Calculated properties

* Zn7Ta8VO28 [P1, No. 1]: r2SCAN meta-GGA atomic volume 12.5 Å3/atom